Simulation summary

## ScCoSi in Pnma
r2SCAN+rVV10 results
volume: 14.4 Å³ per atom